First-principles data

When Pb_Se point defect in suspended monolayer 2H-MoSe2 is calculated with dielectric-dependent range-separated hybrid r2SCAN, the most stable charge with Fermi level in mid gap is 0.00 e, the highest stable charge is 1 e and the lowest stable charge is -1 e.

We ran HSE06 on the F adatom on free-standing monolayer GeSe (puckered) and found that its most stable charge with Fermi level in mid gap is -1 e, its highest stable charge is 1 e and its lowest stable charge is -1 e.

We ran HSE06 on H-adatom-decorated Co_W in isolated 1L 2H-WSe2 and found that its most stable charge with Fermi level in mid gap is 0.00 e, its highest stable charge is 1 e and its lowest stable charge is -1 e.

When N adatom on free-standing monolayer GaS is calculated with HSE06, the most stable charge with Fermi level in mid gap is 0.00 e, the highest stable charge is 1 e and the lowest stable charge is -1 e.